DFT results

| Formula | Space group | Case | Functional | Remark | Result |
|---|---|---|---|---|---|
| cobalt disilicide | Fm-3m | suspended (111)-oriented film, 3.07 nm in thickness,, 30-atomic-layer slab, both surfaces Si-terminated, unrelaxed spacing of 0.77 Å to the subsurface Co layer, ordered F adlayer (8.2 atoms/nm²) on the top surface, T = 300 K, transport along [1-21] | RPBE on rescaled r2SCAN geometries | not checked against measurements | Sharvin conductance per unit width with E_F shifted by -0.2 eV 30.5 G₀/nm; Sharvin conductance per unit width with E_F shifted by -0.1 eV 29.8 G₀/nm; Sharvin conductance per unit width with E_F shifted by +0.1 eV 25.8 G₀/nm; Sharvin conductance per unit width with E_F shifted by +0.2 eV 23.5 G₀/nm |
| ruthenium metal | P63/mmc | suspended (10-10)-oriented film, 0.47 nm in thickness,, thickness 4 atomic layers, two Ru-terminated surfaces, each cut 0.78 Å above the underlying layer, T = 300 K, I ∥ [1-210] | PBEsol + non-self-consistent spin-orbit coupling on rescaled r2SCAN geometries | not checked against measurements | G_ball/W 8.69 G₀/nm; ballistic Landauer conductance per cross-sectional area G/A 1.44 ×10¹⁵ S/m²; ratio of ballistic conductance per cross-sectional area to that of the bulk 0.990; fraction of bulk conductivity at the same constant scattering time 0.619 |
| NiAl | Pm-3m | free-standing 1.29 nm thick (100) film, 9 atomic layers, both faces Al-terminated, 300 K, current along [011] | r²SCAN | not checked against measurements | Sharvin conductance per unit width with E_F shifted by -0.2 eV 17.0 G₀/nm; Sharvin conductance per unit width with E_F shifted by -0.1 eV 15.9 G₀/nm; Sharvin conductance per unit width with E_F shifted by +0.1 eV 16.8 G₀/nm; Sharvin conductance per unit width with E_F shifted by +0.2 eV 17.7 G₀/nm |
| dinickel silicide | Pnma | suspended (001)-oriented film, 0.7 nm in thickness,, 12-atomic-layer slab, both surfaces Ni-terminated, unrelaxed spacing of 0.64 Å to the subsurface Si layer, T = 300 K, transport along [100] | r²SCAN | not checked against measurements | Sharvin conductance per unit width with E_F shifted by -0.2 eV 6.55 G₀/nm; Sharvin conductance per unit width with E_F shifted by -0.1 eV 6.48 G₀/nm; Sharvin conductance per unit width with E_F shifted by +0.1 eV 6.03 G₀/nm; Sharvin conductance per unit width with E_F shifted by +0.2 eV 6.44 G₀/nm |
| Co | Fm-3m | free-standing 0.8 nm thick (111) film, 4 atomic layers, 300 K, current along [1-21] | RPBE on rescaled PBEsol geometries | not checked against measurements; a lower magnetic state may have been missed | Sharvin conductance per unit width with E_F shifted by -0.2 eV 13.1 G₀/nm; Sharvin conductance per unit width with E_F shifted by -0.1 eV 12.0 G₀/nm; Sharvin conductance per unit width with E_F shifted by +0.1 eV 12.6 G₀/nm; Sharvin conductance per unit width with E_F shifted by +0.2 eV 13.6 G₀/nm |
| iridium | Fm-3m | suspended (110)-oriented film, 0.68 nm in thickness,, 5 atomic planes, ordered array of 9.5 O adatoms per nm² on the upper surface, at 300 K, current flow in the [001] direction | PBEsol + non-self-consistent spin-orbit coupling on rescaled r2SCAN geometries | not checked against measurements | Sharvin conductance per unit width with E_F shifted by -0.2 eV 7.60 G₀/nm; Sharvin conductance per unit width with E_F shifted by -0.1 eV 7.16 G₀/nm; Sharvin conductance per unit width with E_F shifted by +0.1 eV 7.86 G₀/nm; Sharvin conductance per unit width with E_F shifted by +0.2 eV 9.08 G₀/nm |
| titanium trialuminide | I4/mmm | suspended (112)-oriented film, 1.14 nm in thickness,, D022 structure, 5 atomic layers, 300 K, current along [11-1] | PBEsol on rescaled r2SCAN geometries | not checked against measurements; functionals differ widely on its moments | G_ball/W 6.88 G₀/nm; ballistic Landauer conductance per cross-sectional area G/A 0.467 ×10¹⁵ S/m²; ratio of ballistic conductance per cross-sectional area to that of the bulk 0.909; fraction of bulk conductivity at the same constant scattering time 0.591 |
| titanium mononitride | Fm-3m | suspended (100)-oriented film, 2.33 nm in thickness,, thickness 11 ML, temperature 300 K, current direction [001] | r²SCAN | not checked against measurements | Sharvin conductance per unit width with E_F shifted by -0.2 eV 31.5 G₀/nm; Sharvin conductance per unit width with E_F shifted by -0.1 eV 32.6 G₀/nm; Sharvin conductance per unit width with E_F shifted by +0.1 eV 33.8 G₀/nm; Sharvin conductance per unit width with E_F shifted by +0.2 eV 34.8 G₀/nm |
| NiSi | Pnma | free-standing 3.07 nm thick (100) film, 48 atomic layers, both faces Si-terminated and cut 0.87 Å above the next Ni layer, 300 K, current along [010] | r²SCAN | not checked against measurements | Sharvin conductance per unit width with E_F shifted by -0.2 eV 20.3 G₀/nm; Sharvin conductance per unit width with E_F shifted by -0.1 eV 20.3 G₀/nm; Sharvin conductance per unit width with E_F shifted by +0.1 eV 20.3 G₀/nm; Sharvin conductance per unit width with E_F shifted by +0.2 eV 18.8 G₀/nm |
| moly disilicide | I4/mmm | suspended (001)-oriented film, 0.78 nm in thickness,, 6-atomic-layer slab, both surfaces Si-terminated, unrelaxed spacing of 1.29 Å to the subsurface Mo layer, ordered F adlayer (9.7 atoms/nm²) on the top surface, T = 300 K, transport along [110] | RPBE on rescaled r2SCAN geometries | not checked against measurements | Sharvin conductance per unit width with E_F shifted by -0.2 eV 4.64 G₀/nm; Sharvin conductance per unit width with E_F shifted by -0.1 eV 4.82 G₀/nm; Sharvin conductance per unit width with E_F shifted by +0.1 eV 7.37 G₀/nm; Sharvin conductance per unit width with E_F shifted by +0.2 eV 5.49 G₀/nm |
| Mo | Im-3m | free-standing 1.73 nm thick (100) film, 11 atomic layers, 300 K, current along [001] | r²SCAN | not checked against measurements | Sharvin conductance per unit width with E_F shifted by -0.2 eV 15.8 G₀/nm; Sharvin conductance per unit width with E_F shifted by -0.1 eV 17.2 G₀/nm; Sharvin conductance per unit width with E_F shifted by +0.1 eV 19.2 G₀/nm; Sharvin conductance per unit width with E_F shifted by +0.2 eV 20.8 G₀/nm |
| Cu3Al | Pmmn | suspended (100)-oriented film, 0.21 nm in thickness,, 1-atomic-layer slab, lattice constant a smaller than b, T = 300 K, I ∥ [010] | r²SCAN | not checked against measurements | G_ball/W 3.78 G₀/nm; ballistic Landauer conductance per cross-sectional area G/A 1.40 ×10¹⁵ S/m²; ratio of ballistic conductance per cross-sectional area to that of the bulk 1.48; fraction of bulk conductivity at the same constant scattering time 1.44 |